{"compound": "α-Al2O3", "space_group": "R-3c, rhombohedral", "system": "point defect Si_Al, charge 0, spin 1/2, about C3 symmetry, nucleus: Al with 6 O at 1.80 to 1.98 Å, 3.7 Å from the atom with the most spin, mean of 3 alike", "method": "HSE06", "remark": "this charge is never the stable one", "quadrupole coupling eQVzz/h of ²⁷Al [MHz]": -4.64, "field-gradient asymmetry η": 0.54, "net spin on the atom (in its Voronoi cell) [electrons]": 0.004, "net s spin on the atom (in its PAW sphere) [electrons]": 0.001, "net p spin on the atom (in its PAW sphere) [electrons]": 0.001, "net d spin on the atom (in its PAW sphere) [electrons]": 0.001}
{"compound": "gas-phase reaction BiBr → Bi + Br", "method": "CCSD(T)//PBE0-D3(BJ)", "remark": "not checked against measurements; spin-orbit coupling is treated only roughly", "bond dissociation enthalpy at 298 K [kJ/mol]": 239.4}
{"compound": "gas-phase ligand exchange Ir(EtCp)(cod) + Al(CH3)3 → Ir(CH3)(cod) + Al(EtCp)(CH3)2", "system": "cod: 1,5-cyclooctadiene", "method": "PBE0-D3(BJ)//ωB97X-D3(BJ)", "remark": "not checked against measurements", "transition-state enthalpy at 298 K (relative to the separated reactants, singlet path, step 1 of 2) [kJ/mol]": 90.5}
{"compound": "the I2 stacking fault on (0001) in a random hcp Ru0.833Mo0.167 alloy", "system": "without segregation", "method": "r²SCAN", "remark": "this method missed its lab check", "fault energy [mJ/m²]": 539}